Simulation summary

r²SCAN+D3(BJ) gives trigonal aluminum indium gallium selenide Al2In13Ga9Se24 in P3 (far pair) an interaction energy of the pair (negative for attraction) of -0.089 eV.